amorphous SiO2 with a monoclinic HfO2(001) overlayer, Si atom (bonded to 3 O at 1.65 to 1.66 Å and 1 Si at 2.42 Å; 1.4 Å from the defect's centre; 5.2 Å into the amorphous SiO2 from the interface) at an O vacancy (charge 0; 6.2 Å into the amorphous SiO2 from the interface) in a stack by HSE06 ΔSCF (remark: atoms' shifts narrowly missed their lab check; one small model of the interface; the frozen core made Si's shifts 12% too large in test molecules) -> Si 2p CLS vs. mean BE inside defect-free a-SiO2 -0.50 eV
SiO2 on (001) silicon, Si atom (bonded to 1 S at 2.05 Å and 3 Si at 2.30 to 2.41 Å; bonded to the added S; 0.7 Å into the Si from the interface) at a Si dangling bond (backed by three Si, a model of the Pb1 centre) with added S (charge -1; at the interface) in a stack by HSE06 ΔSCF (remark: atoms' shifts narrowly missed their lab check; one small model of the interface; the frozen core made Si's shifts 12% too large in test molecules) -> Si 2p core-level shift relative to the same atom in the defect-free structure -0.69 eV
SiO2 on a 4H-SiC(1-100) substrate, Si atom (bonded to 1 H at 1.47 Å, 1 O at 1.78 Å and 2 C at 1.85 Å; 0.7 Å from the defect's centre; 0.1 Å into the 4H-SiC from the interface) at a Si dangling bond (backed by three C) with added H (charge +1; spin moment 1 μB; 0.5 Å into the amorphous SiO2 from the interface) in a stack by HSE06 ΔSCF (remark: atoms' shifts narrowly missed their lab check; one small model of the interface; the mean of any spin-split line; the defect has rebonded away from its first site; the frozen core made Si's shifts 12% too large in test molecules) -> Si 2p core-level shift relative to the same atom in the defect-free structure 1.99 eV
4H-silicon carbide, C self-interstitial paired with an O interstitial (C_i–O_i), 4H polytype, charge -2, on the C site with 4 Si at 1.88 to 1.90 Å, atom: Si with 1 O at 1.86 Å and 5 C at 1.86 to 2.36 Å, 1.9 Å from the defect by PBEsol ΔSCF on r2SCAN geometries (remark: such values missed their lab check; the frozen core may make Si's shifts 10 to 20% too large) -> Si 2p binding energy shift with respect to the corresponding site in the pristine bulk -1.00 eV, Si 2p XPS chemical shift vs. the mean of all silicon sites in the defect-free crystal -0.98 eV